Computed values

Fe5Ga [Cmmm] by r²SCAN => formation energy -0.07 eV per atom
Pb2GeBr6 [P-31m] by HSE (remark: doubtful: it includes the strain energy of another functional's geometry) => formation energy -0.88 eV per atom
Mg3Se2Te [Cc] by HSE => formation energy -1.28 eV per atom
RbKAg2Te2 [P-3m1] by r²SCAN => formation energy -0.77 eV per atom
HfZr3Nb [P-1] by r²SCAN => formation energy 0.07 eV per atom
Ti4SiC2Sb [P-6m2] by SevenNet-0 (machine-learned potential) => formation energy -0.80 eV per atom
Ti5WGe2Si2 [Cmmm] by PET-OMAD-S (machine-learned potential) => formation energy -0.45 eV per atom
La2Cu6Al [P-3m1] by r²SCAN => formation energy -0.16 eV per atom
Ca2GeP2 [Cmc21] by r²SCAN => formation energy -0.94 eV per atom
CuGePS [R3m] by SevenNet-l3i5 (machine-learned potential) => formation energy -0.24 eV per atom
CaAg2S2 [P-3m1] by r2SCAN+SOC (remark: doubtful: it includes the strain energy of another functional's geometry) => formation energy -1.05 eV per atom
AgCu9 [P4/mmm] by PET-OMAD-S (machine-learned potential) => formation energy 0.03 eV per atom